Within r2SCAN+rVV10, NiZr₂Te₄ (space group Cm, no. 8) is found to have an average net Bader charge per Ni atom of -0.12 e, an average net Bader charge per Zr atom of 1.69 e and an average net Bader charge per Te atom of -0.81 e.